Calculated properties

Task: estimate the r2SCAN result for a dilute Cd solute in PtGe2 (space group Pnnm).
Answer: heat of solution of Cd on Ge's site 0.75 eV, heat of solution of Cd on Ge's site at saturation 0.83 eV, change of volume by one atom of Cd on Ge's site 7.5 Å³ and binding energy of Cd on Ge's site with a vacancy 0.85 eV